DFT results

HSE06 hybrid DFT predicts that Nb6NiCu (I4/mmm) has a computed bandgap of 0.00 eV.
rMS-RPBEl gives intermetallic Pt2NiCu2Al7 (Cm, No. 8) a D(E) averaged from about 0.4 eV below to about 0.4 eV above E_F of 0.409 states/eV per atom.